Computed values

Crystal; Symmetry; System; Method; Result
Hf2CuGe; -; (010) film, about 8 Å thick (on the ordered crystal's own axes), with Au for the outermost Cu; hybrid DFT (HSE06); density of states within about 0.2 eV of the Fermi level 0.585 states/eV per atom
monoclinic Ag4Al7(001); C2/m; 13.1-Å-thick slab; DFT-LDA; work function 4.5 eV